{"compound": "sapphire (Al₂O₃)", "system": "substitutional Nb on the Al site (NbAl), charge +1, spin 1/2, about C1 symmetry, nucleus: Al with 6 O at 1.84 to 1.99 Å, 3.54 Å from the atom with the most spin", "method": "DD-PBE0 on HSE06 geometries", "²⁷Al CQ [MHz]": -3.39, "atomic spin population (Voronoi partitioning) [electrons]": 0.005}
{"compound": "wurtzite AlN", "space_group": "P63mc", "system": "Zr on Al's site next to a vacancy of N, charge +1, spin 1/2, about Cs symmetry, nucleus: Al with 3 N at 1.86 to 1.90 Å, 2.91 Å from the atom with the most spin", "method": "PBEsol on HSE06 geometries", "²⁷Al CQ [MHz]": 11.1, "atomic spin population (Voronoi partitioning) [electrons]": 0.138}